U₃Co₂Si₇ (space group Cmmm, No. 65) was studied in r²SCAN, where its largest atomic moment equals 2.16 μB, its magnetisation equals 0.00 T, its size of the spin polarisation at Fermi level equals 0.0 % and its lead of parallel spins over the best other order equals -47 meV per magnetic atom. Mn2Pd3As (space group P-3m1) was studied in r²SCAN, where its largest atomic moment equals 4.17 μB, its magnetisation equals 0.00 T, its size of the spin polarisation at Fermi level equals 0.0 % and its lead of parallel spins over the best other order equals -71 meV per magnetic atom.